Simulation summary

r2SCAN+rVV10 predicts that germanium-doped ZrO$_2$, antipolar orthorhombic phase (Pbca), dopant concentration 6.25% of cation sites (film constrained in plane to the (001) net of the polar phase, biaxially strained by -3%, own lowest-energy orientation, alloy modeled by one Zr$_{30}$Ge$_2$O$_{64}$ SQS) has a Ge effective coordination number of 5.7, a d$_{mean}$(Ge), bond length of 1.945 angstrom, a Zr effective coordination number of 6.7, a d$_{mean}$(Zr), bond length of 2.142 angstrom, an O effective coordination number of 3.3 and a d$_{mean}$(O), bond length of 2.122 angstrom.
r2SCAN+rVV10 gives Hf$_{0.5}$Zr$_{0.5}$O$_2$ in the tetragonal P42/nmc phase with 6.25% germanium substitution on the cation sublattice (film constrained in plane to the (111) net of the polar phase, biaxially strained by +1%, own lowest-energy orientation, alloy modeled by one Hf$_{15}$Zr$_{15}$Ge$_2$O$_{64}$ SQS) (remark: the tetragonal cell is distorted, and is tetragonal only on average) a Ge effective coordination number of 4.0, a d$_{mean}$(Ge), bond length of 1.793 angstrom, a Hf effective coordination number of 6.2, a d$_{mean}$(Hf), bond length of 2.115 angstrom, a Zr effective coordination number of 6.6 and a d$_{mean}$(Zr), bond length of 2.144 angstrom.